First-principles data

Task: estimate the transition-state theory on rev-vdW-DF2//r²SCAN+rVV10 result for bis(ethylcyclopentadienyl)ruthenium adsorbed on a full inhibitor layer of benzoic acid (bound by PhCOOH + OH* → C7H5O2* + H2O; 0.7 per nm²) on methylated amorphous SiO2 (a model of SiOCH), with 2.8 Si-CH3 and 1.4 OH per nm² (1.45 nm² cell) (remark: not checked against measurements; one patch of a glass that a learned potential made; the slab may have a lower form; with estimated vibrations).
Answer: activation energy of non-dissociative desorption at 250 °C (Arrhenius) 0.64 eV, log10(k_des/s⁻¹) for molecular desorption at 150 °C 10.6, log10(k_des/s⁻¹) for molecular desorption at 250 °C 12.1 and log10(k_des/s⁻¹) for molecular desorption at 350 °C 13.1